With PBEsol+U, we obtain for Eu2NiPdZn2Al4 (Amm2, No. 38) a magnetization M of 1.43 μB per atom.

Calculations on DyV2O6 (P-31m, No. 162) with HISS yield a magnetization M of 0.44 μB per atom.

Calculations on Cu2MnI4 (I-42m, No. 121) with LDA yield a magnetization M of 0.00 μB per atom.

Calculations on KCe2FeO6 (R-3) with PBEsol (remark: doubtful) yield a magnetization M of 0.50 μB per atom.

Calculations on Ir2NiAg2 (R-3m, No. 166) with optPBE-vdW yield a magnetization M of 0.04 μB per atom.

With HISS, we obtain for Mn8N (Fm-3m, No. 225) a magnetization M of 4.02 μB per atom.

With r2SCAN, we obtain for IrNi5 (Cmmm, No. 65) (-2.25% biaxial (010) strain at constant perpendicular cell length) (remark: doubtful: two programs disagree under PBEsol) a magnetization M of 0.75 μB per atom.

Calculations on Fr2RhF5 (P4/mmm) (-3% biaxial strain in the (001) plane) with r2SCAN-L yield a magnetization M of 0.00 μB per atom.

Calculations on CoPd5 (P-62m) (+1.5% biaxial strain in the (10-10) plane) with MS-B86bl yield a magnetization M of 0.67 μB per atom.

Calculations on Gd3Sc3TeO12 (R3, No. 146) with r2SCAN yield a magnetization M of 1.11 μB per atom.

Calculations on VSi4C5 (P3m1, No. 156) with N12-SX yield a magnetization M of 0.09 μB per atom.

With r2SCAN+D3(BJ), we obtain for Ti6WO12 (R-3, No. 148) a magnetization M of 0.32 μB per atom.

With HSE06, we obtain for Tl2MnCl5Br (I4mm) (on the lattice of Cs2MnCl5Br) a magnetization M of 0.33 μB per atom.

With MS2, we obtain for MgCdMn4Te6 (P3m1) (remark: not the ground state) a magnetization M of 1.67 μB per atom.

Calculations on Co4AlIn2Ge (Pmmm, No. 47) (+3% equibiaxial strain in (001)) with r2SCAN yield a magnetization M of 0.37 μB per atom.

With vdW-DF, we obtain for Ca2Mn3As2O2 (I-4m2, No. 119) a magnetization M of 0.48 μB per atom.

Calculations on PtNi5 (P-6m2) (+1.5% biaxial strain in the (0001) plane) with r2SCAN (remark: doubtful: the cells may be in different spin or electronic states, so their differences needn't come from the stated change) yield a magnetization M of 0.72 μB per atom.

Calculations on FeBiO4 (Cmmm, No. 65) with PBEsol yield a magnetization M of 0.45 μB per atom.

With HSE06, we obtain for Na2NiO2 (R-3m, No. 166) (remark: doubtful: it relaxed to a cell whose proportions differ from the given one's by over 8%) a magnetization M of 0.40 μB per atom.

Calculations on Fe3Si (Fm-3m) with LAK yield a magnetization M of 1.89 μB per atom. Experiment gives it a saturation moment per atom of 1.2 μB (DO3, extrapolated to 0 K).

With optPBE-vdW, we obtain for Dy2CuAu (Fm-3m, No. 225) (under +4.5% shear between [110] and [001]) a magnetization M of 2.32 μB per atom.

With PBEsol, we obtain for Cr2Fe (Cmcm, No. 63) a magnetization M of 0.52 μB per atom.

With r2SCAN+SOC, we obtain for YTiInAl (P4mm, No. 99) (remark: not the ground state) a magnetization M of 0.26 μB per atom.

Calculations on chalcopyrite AgFeSe2 (I-42d) with HSE06 yield a magnetization M of 0.00 μB per atom.